Calculated properties

r2SCAN+U, with HSE06's ε∞ predicts that alpha-Fe2O3 has a highest vibration at Γ, with the longitudinal shift of 683 cm⁻¹ and a static birefringence of 0.588.

r2SCAN+U, with HSE06's ε∞ predicts that tetragonal Mn3Ta2O8 in I41/a, tetragonal has a highest vibration at Γ, with the longitudinal shift of 875 cm⁻¹ and a static birefringence of 1.17.